We ran DFT-r2SCAN on Hf12Te3S (P1) (+2.4% biaxial strain in the (001) plane) and found that its volume per atom is 21.9 Å³/atom. When Ca8Pd6CuAg (Fmm2) (biaxially strained by -4.5% in the (100) plane, cell otherwise fixed) is calculated with DFT-r2SCAN, the density of states within about 0.4 eV of the Fermi energy is 0.348 states/eV per atom, the elastic strain energy is 42.60 meV per atom and the avg. in-plane stress (+ = tension) is -6.900 GPa.